First-principles data

Li₃Cr₂Zn₃ (P4mm), +1.5% biaxial strain parallel to (001)
functional: DFT (PBEsol)
DOS within ~0.2 eV of EF: 0.515 states/eV per atom
spin polarization around the Fermi energy: -12.35 %
maximum local spin moment: 3.409 μ_B

hexagonal rubidium antimonide, uniaxial strain ε = -1.5% along [11̄00]
functional: revPBE+D3
remark: without LO-TO splitting
highest Γ-point phonon frequency: 90 1/cm

TaNb₂WP₄ (R3m)
functional: PET-OMAD-S (machine-learned potential)
K0: 177 GPa

TlGaSeTe (P4mm)
functional: PET-OMat-S (machine-learned potential)
average volume per atom: 29.8 Å^3/atom

BiSbO₄ (bismuth antimonate) (Cmmm)
functional: PET-MAD-S 1.6 (machine-learned potential)
polycrystalline shear modulus in the Voigt-Reuss-Hill approximation: 56.03 GPa
Young's modulus (Voigt–Reuss–Hill average): 149.4 GPa
polycrystalline Poisson's ratio ν (Hill average): 0.334
speed of sound (longitudinal, polycrystalline): 5.425 km s⁻¹
speed of sound (shear waves, polycrystal): 2.710 km s⁻¹
ΘD (elastic): 372.8 K

PbHgSeTe (R3m)
functional: rev-vdW-DF2
computed direct band gap: 0.862 eV

ordered W₀.₅Mo₀.₅ (Cmmm), uniaxial strain ε = +0.8% along [001]
functional: TPSS
DOS within ~0.2 eV of EF: 0.538 states/eV per atom
Fermi-surface average of vF: 7.679 10⁵ m/s

trigonal K₁.₅Na₀.₅CrO₄, under 1.5 GPa pressure
functional: DFT (PBE)
cell parameter a: 5.853 Å
c-axis lattice parameter: 7.521 Å
calculated density: 2.770 g cm⁻³
mean nearest-neighbour (NN) spacing: 1.925 Å
min. Cr–1NN distance: 1.635 Å
maximum first-shell bond length around chromium: 1.663 Å
experiment: K1.5Na0.5CrO4 (P-3m1) at ambient pressure: a = 5.858, c = 7.523 Å; K1.5Na0.5CrO4 (hexagonal, P-3m1) at ambient pressure: density 2.767 g/cm³

trigonal lithium hexafluorozirconate, -0.5% biaxial strain parallel to (0001)
functional: SCAN
remark: doubtful
effective mass of electrons: 4.50 mₑ

Zn5S3SeTe (Imm2), -1% biaxial strain in the (001) plane
functional: DFT (r2SCAN)
strain energy per atom: 1.274 meV/atom
average in-plane stress (σxx + σyy)/2 (tensile > 0): -0.807 GPa

ordered Zn₂Sn₀.₅Si₀.₅O₄ (I4̄)
functional: LAK
remark: doubtful: it includes the strain energy of another functional's geometry
formation energy: -2.03 eV per atom

AuAgZn2 (Fm-3m), +1.6% biaxial strain in the (001) plane
functional: BLYP
remark: doubtful
strain energy per atom: -3.035 meV/atom